{"compound": "AgCmSe₂", "space_group": "#113", "method": "r2SCAN+rVV10", "⟨V_Bader⟩(Ag) [Å3]": 21.7, "average QTAIM atomic volume of Cm [Å3]": 19.9, "⟨V_Bader⟩(Se) [Å3]": 29.7}